Formula & Theory & Remark & Result \\
\hline
the reaction (CH3)3CN* + O* → CH3C(CH2)(CH3)N* + OH* on Mo(111) & harmonic transition-state theory on r2SCAN+rVV10//rev-vdW-DF2 & the same calculation in rev-vdW-DF2 missed its lab check on barriers & common logarithm of the rate constant of the forward reaction in s⁻¹ per site, at 200 °C and unit coverages 2.8; common logarithm of the rate constant of the forward reaction in s⁻¹ per site, at 300 °C and unit coverages 4.5; common logarithm of the rate constant of the forward reaction in s⁻¹ per site, at 400 °C and unit coverages 5.7; log10 of the reverse rate coefficient in s⁻¹ per surface site at 300 °C, for unit coverages of the reacting species 7.2 \\
reaction Ru(C2H5)Cp(CO)2* → RuCp(CO)2* + C2H5* on Ru(10-15) & harmonic transition-state theory on optB88-vdW//rev-vdW-DF2 & the same calculation in rev-vdW-DF2 missed its lab check on barriers & log10(k1/s⁻¹), forward step, T = 200 °C 2.5; log10(k1/s⁻¹), forward step, T = 300 °C 4.4; log10(k1/s⁻¹), forward step, T = 400 °C 5.8; log10 of the reverse rate coefficient in s⁻¹ per surface site at 300 °C, for unit coverages of the reacting species -12.6; log₁₀ of the surface reaction probability per collision from the gas phase at 300 °C 0.0 \\